Crystal & Space group & Case & Functional & Remark & Result \\
\hline
the transition state of the gas-phase ligand exchange TaH3Cp2 + AlCl3 → TaH3CpCl + AlCpCl2 & - & singlet path, step 1 of 2 & ωB97X-D3(BJ) & - & Ta-C distance (bond that the reaction breaks) 2.48 Å; Ta-C Mayer bond order (bond that the reaction breaks) 1.15; Al-Cl distance (bond that the reaction breaks) 2.15 Å; Al-Cl Mayer bond order (bond that the reaction breaks) 0.94; Ta-Cl distance (bond that the reaction forms) 2.89 Å; Ta-Cl Mayer bond order (bond that the reaction forms) 0.29 \\
reaction Ru(Me-amd)2(CO)2* + O* → Ru(CH3NC(CH3)NCH2)(Me-amd)(CO)2* + OH* on Ru(0001) precovered with 5.0 O per nm² & - & 1.59 nm² cell, Me-amd: N,N'-dimethylacetamidinate & optB88-vdW//rev-vdW-DF2 & the same calculation in rev-vdW-DF2 missed its lab check on clean surfaces' barriers & activation barrier from the separately adsorbed reactants 1.46 eV \\
cubic yttrium(III) oxide & Ia$\bar{3}$ & Cu$_\text{Y}$, on the Y site with 6 O neighbours at a mean 2.28 Å, net spin 2 μB at charge 0 and 1 μB at charge -1, in a metastable form at charge 0 & r2SCAN & the host also self-traps holes; such barriers missed their lab check, and real ones can be far lower & Marcus capture barrier (hole capture at charge -1) 0.00 eV \\
first transition state in the aqueous cleavage of the Si-C bond of SiF3-CH2NH2 (a cluster model of a low-k film, as made or after a plasma) by water & - & 3 further explicit waters, in pure water, associative path; at this point: Si-O forms and H transfer & B3LYP-D4/C-PCM & - & Si-C distance (bond to the leaving group) 1.872 Å; magnitude of the imaginary frequency 152 cm-1; Si-O distance (forming bond) 2.253 Å; angle between the forming bond and the bond to the leaving group 83 degrees \\
near-interface V_W in a-HfO$_{2}$/1L WSe$_{2}$ & - & 3.2 Å into the monolayer WSe2 from interface 2, at a site bonded to 6 Se & HSE06+D3(BJ) & one site in one model; shallow levels aren't counted; the carrier is trapped on other atoms nearby; a broken-symmetry spin state & stable charge with the Fermi level at the VBM of monolayer WSe2 0.00 e; stable charge with the Fermi level at the CBM of monolayer WSe2 -4 e \\
clean (110) face of TiO$_{2}$ in the rutile structure & - & surface Ti atom (bonded to 5 O, and to O of the adsorbate; 1.3 Å below the adsorbate-free surface's top heavy atom; one of 2 alike) beside reacted acetic acid (split into C2H3O2 (on Ti) and H (on O)), coverage 0.87 per nm² & r2SCAN ΔSCF on r2SCAN+rVV10 geometries & other products may be lower; less sure, as electrons probably drifted into a level that the hole pulls down; less sure for a transition metal in a compound & core-level Ti 2p3/2 binding-energy shift (relative to the substrate's own line) 0.20 eV; final-state (screening) part of the Ti 2p3/2 shift (relative to the substrate's own line) 0.01 eV \\
CCHC* → CHC* + C* on O/Rh(211) (O precoverage = 19.7 nm⁻²) & - & 1.07 nm² cell & harmonic transition-state theory on rev-vdW-DF2 & this method missed its lab check on clean surfaces' barriers; the surface itself rearranges; the layer rearranges into a higher form than its reference, and a lower one may exist; an adsorbed state may be short-lived; may include a further rebuilding of the surface & log10 of the backward rate constant in s⁻¹ (300 °C, per site at unit coverages) -1.1 \\
rutile SnO2 & P42/mnm & Al on Sn's site next to Al on Sn's site, charge 0, spin 1, about C1 symmetry, nucleus: Sn with 6 O at 2.05 to 2.21 Å, 2.21 Å from the atom with the most spin & PBEsol on HSE06 geometries & not a gapped ground state in this method & net spin on the atom (in its Voronoi cell) -0.007 electrons \\
S(O)$_{2}$(OH)(OOH) + GeH(SiH$_{3}$)$_{3}$ → H$_{2}$SO$_{4}$ + GeH(SiH$_{3}$)$_{2}$(OSiH$_{3}$) (in water) & - & undissociated molecules at 1 mol/L in pure water, no explicit solvent & DLPNO-CCSD(T)/CBS//B3LYP-D4 plus ωB97M-V/SMD solvation & checked against only a few measurements & Gibbs energy of reaction at 25 °C -435.5 kJ/mol \\
c-indium sesquioxide & - & Mg$_\text{In}$-Mg$_\text{In}$ pair, charge -1, spin 1/2, on the In site with 6 O at a mean 2.18 Å and the In site with 6 O at a mean 2.19 Å, about C1 symmetry, nucleus: O with 1 Mg at 2.10 Å and 3 In at 2.17 to 2.24 Å, 2.62 Å from the atom with the most spin & r2SCAN on HSE06 geometries & this charge is never the stable one; in a test radical the isotropic part was over 25% off the all-electron value & isotropic ¹⁷O hyperfine coupling a -25.3 MHz; axial ¹⁷O hyperfine coupling b (A∥ = a + 2b) -21.0 MHz \\
bare ($\bar{1}$11) surface of monoclinic ZrO$_{2}$ & - & reaction Sn(NMe2)4 → Sn(NMe2)3* + NMe2* (dissociative adsorption), 1.33 nm² cell & r2SCAN+rVV10 & - & zero-point correction to the activation barrier (from the adsorbed state) -0.03 eV; zero-point correction to the transition-state energy (relative to the separated reactants) -0.02 eV; zero-point correction to the adsorption energy before reaction 0.01 eV; zero-point correction to the reaction energy (from the separated reactants to the product) -0.01 eV \\
4H-SiC & P63mc & Mg on Si's site next to P on Si's site, 4H polytype, charge +1, spin 1, on the quasi-cubic site of Si and the quasi-cubic site of Si, about C1 symmetry, nucleus: P with 4 C at 1.75 to 1.83 Å, part of the defect, 3.79 Å from the atom with the most spin & r2SCAN on HSE06 geometries & the isotropic part lacks core polarization & isotropic ³¹P hyperfine coupling a -4.33 MHz; axial ³¹P hyperfine coupling b (A∥ = a + 2b) 0.40 MHz \\
freestanding GaN thin film with (10$\bar{1}$0) orientation and 6 cation layers derived from the wurtzite structure (P63mc) & - & 2×1 cell, bare, doped with 1 Al for Ga per 33 Å² cell, dopants in the second cation layer & LDA on r2SCAN+rVV10 geometries & the same calculation in r2SCAN+rVV10 missed its lab check & segregation energy from the film's middle (negative if favorable) 0.000 eV per Al \\
atomic N on CO-precovered Mo(110) (10.7 CO/nm²) & - & 1.12 nm² cell & rev-vdW-DF2 & - & shortest bond from adsorbate N to surface Mo 1.95 Å \\
melt-quenched amorphous InGaZnO$_{4}$ (quench rate 3 K/ps) & - & 96 O atoms, defect-free, quenched sample 6 & r2SCAN & not checked against measurements; a learned potential made the glass & standard deviation over atoms of the initial-state O 1s shift 0.35 eV; lowest initial-state O 1s binding-energy shift (relative to their mean) -0.63 eV; highest initial-state O 1s binding-energy shift (relative to their mean) 0.91 eV \\
Q³ α-cristobalite SiO$_{2}$(101) surface (4.9 SiOH nm⁻²) & - & band of the Si-O stretch of O bonded to Hf and Si (mixed with the Hf-O stretch of O bonded to Hf and Si; one mode per cell) at the reacting site before the step O-HfCl3* + HCOOH → O-HfCl2(O2CH)* + HCl (earlier: HfCl4 binds at O-H and loses Cl as HCl), 1.6 nm² cell & r2SCAN+rVV10 & not checked against measurements & infrared intensity (per cell, field normal to the surface) 380 km/mol \\
antipolar orthorhombic (Pbca) HfO2 with Be on 3.12% of the cation sites and compensating vacancies on 1.56% of the O sites & - & clamped to the polar phase's (111) plane at +2% biaxial strain, in its own lowest orientation, one quasi-random Hf31BeO63 cell & LDA & not checked against measurements & shortest edge of the pseudocubic cell 5.019 Å; middle edge of the pseudocubic cell 5.023 Å; longest edge of the pseudocubic cell 5.218 Å \\
reaction of W(CH$_{3}$)$_{4}$(OH)$_{2}$ with H$_{2}$O to form W(CH$_{3}$)$_{3}$(OH)$_{3}$ and CH$_{4}$ in the gas phase & - & - & ωB97X-D3(BJ) & - & W-C distance (reacting bond in the first reactant) 2.18 Å; W-C Mayer bond order (reacting bond in the first reactant) 1.04; Hirshfeld charge on the W in the first reactant 0.70 e; H-O distance (reacting bond in the second reactant) 0.96 Å; H-O Mayer bond order (reacting bond in the second reactant) 1.00 \\
α-aluminium oxide & - & Al$_\text{i}$, net spin 1 μB at charge 0 and 0 μB at charge -1, in a metastable form at charge 0 & r2SCAN & such values missed their lab check & relaxation energy (charge 0, from the geometry of charge -1) 1.30 eV; Huang Rhys factor (charge 0, from the geometry of charge -1) 21; effective phonon energy (charge 0, along the 0/-1 configuration coordinate) 51 meV; relaxation energy (charge -1, from the geometry of charge 0) 1.42 eV; Huang Rhys factor (charge -1, from the geometry of charge 0) 22; effective phonon energy (charge -1, along the 0/-1 configuration coordinate) 56 meV \\
amorphous oxide of In and Zn in the atomic ratio 1:2 & - & O atom (of a hydroxyl; neighbours Zn at 2.04 Å (which has 4 O), In at 2.16 Å (6 O), Zn at 2.20 Å (5 O); H at 0.974 Å; 0.97 Å from the defect) at interstitial H (charge +1; as a hydroxyl; nearest metals Zn at 2.4 Å, Zn at 2.5 Å, Zn at 2.5 Å, In at 2.6 Å and Zn at 2.6 Å), 1 eV broadening, energy scale calibrated to ZnO's measured peak & r2SCAN with a full core hole & not checked against measurements; a learned potential made the glass & peak cross-section of the O K-edge absorption (1st of 2 peaks) 1.77 Mb; peak cross-section of the O K-edge absorption (2nd of 2 peaks) 0.77 Mb \\
amorphous In-Ga-Zn-O (In:Ga:Zn = 2:1:2) & - & Zn atom (bonded to 4 O; 3.87 Å from the defect) at interstitial H (charge -1; as H on metal; nearest metals In at 1.8 Å, In at 2.0 Å, Zn at 2.4 Å, Zn at 2.7 Å and In at 3.2 Å) & r2SCAN & such values missed their lab check; a learned potential made the glass; usually not the lowest form at this charge & quadrupole coupling C_Q of ⁶⁷Zn -21.0 MHz; field-gradient asymmetry η 0.52 \\
amorphous-phase Ga$_{2}$O$_{3}$ & - & Ga atom (bonded to 4 O; 3.19 Å from the defect) at interstitial H (charge -1; as a hydroxyl; nearest metals Ga at 2.5 Å, Ga at 2.6 Å, Ga at 2.9 Å, Ga at 3.2 Å and Ga at 3.2 Å) & r2SCAN & not checked against measurements; a learned potential made the glass; it may ionize in a larger cell; metals trap two of the electrons; without the cell's charged background, about 0.2 eV higher per unit of positive charge; with the core hole its sign may differ & initial-state Ga 1s binding-energy shift (relative to its element's mean in the defect-free film) -0.15 eV; initial-state Ga 1s binding-energy shift (relative to the same atom without the defect) 0.00 eV \\
reaction cyclo[C(CH3)CH2CH2CHCH]* → MeCpH* + H* on Si-terminated HfSi(210) (axes b < c < a) & - & MeCpH: 1-methylcyclopentadiene & optB88-vdW//rev-vdW-DF2 & the same calculation in rev-vdW-DF2 missed its lab check & activation barrier from the adsorbed reactant 0.58 eV \\
C40 molybdenum disilicide & - & Pd$_\text{i}$ & DD-RSH-CAM & a lower state may be missing; this method missed its lab check & only stable charge 0.00 e \\
breaking of the Si-O bond in a cluster model of SiO$_{2}$, Si(OH)$_{3}$-OSi(OH)$_{2}$F, on reaction with HF in the aqueous phase & - & 3 further explicit waters, etchant at 1 mol/L, associative path & PBE0-D3(BJ)/SMD//B3LYP-D4 & this method missed its lab check; the change with temperature is unreliable & log10 of the Eyring rate per bond in s⁻¹ (80 °C, 1 mol/L of etchant) 4.1 \\
aqueous reaction between the NH$_{2}$O⁻ anion and Si(SiH$_{3}$)F$_{2}$-H (a cluster analogue of silicon) that breaks the Si–H bond & - & 3 further explicit waters, etchant at 1 mol/L, associative path & ωB97M-V/C-PCM//B3LYP-D4 & this method missed its lab check; in ωB97M-V/SMD it lies below a neighboring minimum, so is no barrier from that side & Gibbs energy of the first transition state relative to the separated reactants (Si-O forms and H transfer, 25 °C) 18.2 kJ/mol \\
Ge(100)(2×1) with 0.5 ML OH and 0.5 ML H paired on each dimer, with OH confined to one side of the row & - & O atom (in HO4Ru; bonded to Ru) of reacted RuO4 (turned into HO4Ru (with H from the slab, on Ge)), coverage 0.78 per nm² & r2SCAN on r2SCAN+rVV10 geometries & other products may be lower & Bader charge of O (ground state) -0.63 e \\
(Na, Sc)-codoped w-ZnO with Na on 8.33% and Sc on 8.33% of cation sites & - & stress-free, one quasi-random Zn40Na4Sc4O48 cell, single domain & r2SCAN+rVV10 & - & clamped-ion piezoelectric constant e33 -0.59 C/m²; internal-strain part of the piezoelectric constant e33 2.09 C/m²; clamped-ion elastic constant C33 280 GPa \\
amorphous oxide of Ga and Zn in the atomic ratio 2:1 & - & Ga atom (bonded to 4 O at 1.83 to 1.90 Å) (the 2nd highest in coupling of 3 such), defect-free, quenched sample 6 & HSE06 on r2SCAN geometries & such values missed their lab check; a learned potential made the glass & quadrupole coupling C_Q of ⁷¹Ga 12.8 MHz \\
amorphous In-Ga-Zn-O (In:Ga:Zn = 2:1:3) & - & O atom (bonded to 1 In, 1 Ga and 2 Zn; 2.54 Å from the defect) at interstitial H (charge -1; as H on metal; nearest metals Zn at 1.7 Å, Zn at 1.7 Å, Zn at 2.6 Å, Zn at 2.7 Å and Zn at 3.0 Å) & r2SCAN & such values missed their lab check; a learned potential made the glass; usually not the lowest form at this charge; includes a lasting rearrangement of the glass & quadrupole coupling C_Q of ¹⁷O -2.73 MHz; field-gradient asymmetry η 0.33 \\
Hf(NH)I$_{4}$(ads) → HfI$_{4}$(ads) + NH(ads) on mixed-terminated (Hf/N) HfN(100) & - & - & rev-vdW-DF2 & this method missed its lab check; the saddle has no imaginary mode on a rigid slab & activation barrier from the adsorbed reactant 1.97 eV \\
(Ca, W)-codoped t-ZrO$_{2}$ (P42/nmc) with dopants on 3.12% and 3.12% of cation sites, respectively & - & stress-free, one quasi-random Zr30CaWO64 cell & r2SCAN+rVV10 & - & effective coordination number of Ca 7.7; mean bond length of Ca 2.344 Å; effective coordination number of Zr 6.6; mean bond length of Zr 2.152 Å; effective coordination number of W 4.1; mean bond length of W 1.824 Å \\